{"compound": "hydroxylated anatase TiO2(001), with 4.7 terminal OH per nm²", "system": "reaction O-H* + TiCp(OMe)3 → O-Ti(C5H5)(OMe)2* + MeOH (first ligand exchange), 1.28 nm² cell", "method": "ωB97M-V//r2SCAN+rVV10", "remark": "not checked against measurements", "adsorption energy before reaction (negative if bound) [eV]": -1.46, "reaction energy (from the separated reactants to the separated products) [eV]": -0.59, "reaction energy (from the separated reactants to the separated products, at the best site found) [eV]": -0.98, "reaction energy (from the separated reactants to the adsorbed products, before desorption) [eV]": -1.01, "desorption energy of the gaseous product [eV]": 0.41}